C(CHCH₃)CHCH(O)CHCH ring adsorbed on Ru(101̄1) by rev-vdW-DF2 (remark: this method missed its lab check) => formation energy (against CH4(g), H2O(g) and H2(g)) 4.83 eV